Computed values

| compound | method | remark | activation energy for adatom hopping along the easiest direction [eV] |
|---|---|---|---|
| a single Ni adatom on Si(100)-(2×1), with one Cl on each dimer atom | GGA-PBEsol | the same calculation in r2SCAN+rVV10 missed its lab check on barriers; the adatom is metastable, as it's lower once it enters or rearranges the surface; it may sink or react before it hops; it lies within the top layers, so is no ordinary adatom; the saddle lies beneath the surface | 0.797 |